{"compound": "Ti4S7Te", "space_group": "R3m", "method": "DFT-HSE06", "electron effective mass [m₀]": 1.88}
{"compound": "SnSi5", "space_group": "Imm2", "method": "AK13", "remark": "doubtful", "electron effective mass [m₀]": 0.33}
{"compound": "Ag2SrS2", "space_group": "P-3m1", "method": "DFT-r2SCAN", "electron effective mass [m₀]": 0.20}
{"compound": "Ba3SiO", "space_group": "Imma", "method": "DFT-r2SCAN", "remark": "doubtful: the gap is so narrow that the bands may be inverted", "electron effective mass [m₀]": 0.19}
{"compound": "ordered Cs1.5Rb0.5NaAs", "space_group": "P3m1", "method": "DFT (LDA)", "electron effective mass [m₀]": 0.15}
{"compound": "CdMg2BeTe4", "space_group": "Cm", "method": "DFT-PBEsol", "electron effective mass [m₀]": 0.15}
{"compound": "AuBa2O2F", "space_group": "R-3m", "method": "DFT (LDA)", "electron effective mass [m₀]": 0.76}
{"compound": "K2CdPbO4", "space_group": "P2/m", "method": "HISS+SOC", "electron effective mass [m₀]": 0.38}
{"compound": "CdPb3Se4", "space_group": "C2/m", "method": "DFT-PBEsol", "remark": "doubtful", "electron effective mass [m₀]": 0.18}
{"compound": "ordered SnSi0.5Ge0.5Se3", "space_group": "P21", "method": "r2SCAN+rVV10", "electron effective mass [m₀]": 0.77}
{"compound": "ordered Cs0.5Rb0.5TlHgS2", "space_group": "P2", "method": "DFT-r2SCAN", "electron effective mass [m₀]": 0.44}
{"compound": "wolframite-type MoMgO4", "method": "DFT (LDA)", "electron effective mass [m₀]": 1.82}
{"compound": "ordered ZnS0.5Se0.25Te0.25", "space_group": "I-4", "method": "optB88-vdW", "electron effective mass [m₀]": 0.11}
{"compound": "Al2Cd4PNO4", "space_group": "Cm", "method": "r2SCAN+D3(BJ)", "electron effective mass [m₀]": 0.18}
{"compound": "YScIn2N4", "space_group": "I-4m2", "method": "WC", "electron effective mass [m₀]": 0.18}
{"compound": "Hg2Zn3PbS5Se", "space_group": "Cm", "method": "DFT-r2SCAN", "electron effective mass [m₀]": 0.21}
{"compound": "ordered Na0.5Li0.5CuS", "space_group": "Imm2", "method": "DFT-r2SCAN", "electron effective mass [m₀]": 0.19}
{"compound": "MgAl2ZrO6", "space_group": "P-3m1", "method": "DFT-PBEsol", "remark": "doubtful", "electron effective mass [m₀]": 3.77}
{"compound": "HfSr2S4", "space_group": "I4/mmm", "method": "PBEsol+SOC", "remark": "doubtful", "electron effective mass [m₀]": 0.23}
{"compound": "CaH4S2Br2", "space_group": "C2/m", "method": "DFT-r2SCAN", "electron effective mass [m₀]": 0.81}
{"compound": "ordered CdSnS0.5Se1.5", "space_group": "P3m1", "method": "DFT-r2SCAN", "electron effective mass [m₀]": 0.70}
{"compound": "ordered Li0.5Na0.5NbO3", "space_group": "Pmm2", "method": "DFT-PBEsol", "electron effective mass [m₀]": 0.46}
{"compound": "Na2BiInSe4", "space_group": "P2/m", "method": "DFT-PBEsol", "electron effective mass [m₀]": 0.16}
{"compound": "SnCd3Te4", "space_group": "I-42m", "method": "DFT-PBEsol", "electron effective mass [m₀]": 0.24}